- the reaction RuCp2(g) + 8/3 HCHO(g) → Ru(s) + 5 C2H2(g) + 8/3 CO(g) + 8/3 H2(g): optB88-vdW//rev-vdW-DF2 (remark: this method missed its lab check, putting depositions too far uphill) ΔE_elec of reaction 11.18 eV, ΔG at 200 °C with each gas at 1 bar 5.30 eV, ΔG at 300 °C with each gas at 1 bar 4.26 eV, ΔG at 400 °C with each gas at 1 bar 3.21 eV
- reaction MoBr4(g) + 4 SiH2I2(g) → MoSi2(s) + 2 SiBr2(g) + 8 HI(g): rev-vdW-DF2 (remark: this method missed its lab check, putting depositions too far uphill) ΔE_elec of reaction 3.91 eV, ΔG at 200 °C with each gas at 1 bar 0.58 eV, ΔG at 300 °C with each gas at 1 bar -0.02 eV, ΔG at 400 °C with each gas at 1 bar -0.63 eV
- reaction Cu(acac)2(g) + 3 O3(g) → Cu(s) + 2 CH3C(O)CHO(g) + 2 CH2CO(g) + 3 O2(g) + H2O(g), acac: acetylacetonate: optB88-vdW//rev-vdW-DF2 (remark: this method missed its lab check, putting depositions too far uphill) ΔE_elec of reaction -5.47 eV, ΔG at 200 °C with each gas at 1 bar -9.06 eV, ΔG at 300 °C with each gas at 1 bar -9.74 eV, ΔG at 400 °C with each gas at 1 bar -10.42 eV
- the reaction W(CH3)6(g) + 3 H2(g) → W(s) + 6 CH4(g): rev-vdW-DF2 (remark: this method missed its lab check, putting depositions too far uphill) ΔE_elec of reaction -7.24 eV, ΔG at 200 °C with each gas at 1 bar -8.08 eV, ΔG at 300 °C with each gas at 1 bar -8.34 eV, ΔG at 400 °C with each gas at 1 bar -8.58 eV
- reaction Ni(Me-amd)2(g) → Ni(s) + 1/2 C2H4(g) + 4 HCN(g) + 3 CH4(g), Me-amd: N,N'-dimethylacetamidinate: RPBE//rev-vdW-DF2 (remark: this method missed its lab check, putting depositions too far uphill) ΔE_elec of reaction 1.92 eV, ΔG at 200 °C with each gas at 1 bar -3.24 eV, ΔG at 300 °C with each gas at 1 bar -4.19 eV, ΔG at 400 °C with each gas at 1 bar -5.13 eV
- reaction Rh(EtCp)(chd)(g) + 9/2 CH3OH(g) → Rh(s) + 13/2 C2H4(g) + 9/2 HCHO(g), chd: 1,3-cyclohexadiene: optB88-vdW//rev-vdW-DF2 (remark: this method missed its lab check, putting depositions too far uphill) ΔE_elec of reaction 6.34 eV, ΔG at 200 °C with each gas at 1 bar 1.19 eV, ΔG at 300 °C with each gas at 1 bar 0.28 eV, ΔG at 400 °C with each gas at 1 bar -0.62 eV
- reaction Ti(CH3)2Cp2(g) → TiC(s) + 7 C(s) + 4 CH4(g): optB88-vdW//rev-vdW-DF2 (remark: this method missed its lab check, putting depositions too far uphill) ΔE_elec of reaction -5.45 eV, ΔG at 200 °C with each gas at 1 bar -7.22 eV, ΔG at 300 °C with each gas at 1 bar -7.56 eV, ΔG at 400 °C with each gas at 1 bar -7.87 eV
- reaction 3 MoI4(g) + 2 SiH3N(CH3)2(g) → Mo3Si(s) + SiI4(g) + 2 CH3NCH2(g) + 8 HI(g): RPBE//rev-vdW-DF2 (remark: this method missed its lab check, putting depositions too far uphill) ΔE_elec of reaction 2.20 eV, ΔG at 200 °C with each gas at 1 bar -1.85 eV, ΔG at 300 °C with each gas at 1 bar -2.55 eV, ΔG at 400 °C with each gas at 1 bar -3.25 eV
- reaction 1/2 [Cu(Me-amd)]2(g) + 7/2 [AlH(CH3)2]2(g) → CuAl2(s) + Al(Me-amd)(CH3)2(g) + 4 Al(CH3)3(g) + 7/2 H2(g), Me-amd: N,N'-dimethylacetamidinate: r²SCAN+rVV10//rev-vdW-DF2 (remark: this method missed its lab check, putting depositions too far uphill) ΔE_elec of reaction -0.12 eV, ΔG at 200 °C with each gas at 1 bar -3.47 eV, ΔG at 300 °C with each gas at 1 bar -4.11 eV, ΔG at 400 °C with each gas at 1 bar -4.75 eV
- reaction TiBr4(g) + 2 (CH3)3CNH2(g) → TiN(s) + CH3C(CH2)CH3(g) + CH3C(CH3)NH(g) + 4 HBr(g) + CH3(g): r²SCAN+rVV10//rev-vdW-DF2 (remark: this method missed its lab check, putting depositions too far uphill) ΔE_elec of reaction 5.80 eV, ΔG at 200 °C with each gas at 1 bar 2.27 eV, ΔG at 300 °C with each gas at 1 bar 1.69 eV, ΔG at 400 °C with each gas at 1 bar 1.11 eV
- reaction 9 Cu(P(CH3)3)(acac)(g) + 13 Al(CH3)3(g) → Cu9Al4(s) + 9 Al(acac)(CH3)2(g) + 9 P(CH3)3(g) + 21 CH3(g), acac: acetylacetonate: rev-vdW-DF2 (remark: this method missed its lab check, putting depositions too far uphill) ΔE_elec of reaction 13.90 eV, ΔG at 200 °C with each gas at 1 bar 2.53 eV, ΔG at 300 °C with each gas at 1 bar 0.57 eV, ΔG at 400 °C with each gas at 1 bar -1.36 eV
- reaction 1/2 Co2(CO)8(g) + 4 N2O(g) → Co(s) + 4 CO2(g) + 4 N2(g): optB88-vdW//rev-vdW-DF2 (remark: this method missed its lab check, putting depositions too far uphill) ΔE_elec of reaction -10.90 eV, ΔG at 200 °C with each gas at 1 bar -13.22 eV, ΔG at 300 °C with each gas at 1 bar -13.67 eV, ΔG at 400 °C with each gas at 1 bar -14.12 eV